Calculations on the third transition state in the aqueous cleavage of the Ge-Ge bond of GeH2(OH)-GeH3 (a cluster model of germanium) by water (helped by NH3) (3 further explicit waters, etchant at 1 mol/L, associative path; at this point: H transfer) with B3LYP-D4/C-PCM yield a Ge–Ge(leaving group) distance of 4.162 Å and a magnitude of the imaginary wavenumber of 1374 cm-1.